Calculated properties

Crystal & Symmetry & Case & Theory & Remark & Surface energy σ [J/m²] \\
\hline
LiRhSe2 & P-3m1 & (10-10) surface, 6.5 Å film & AM05 & doubtful: it includes the strain energy of another functional's geometry & 0.8 \\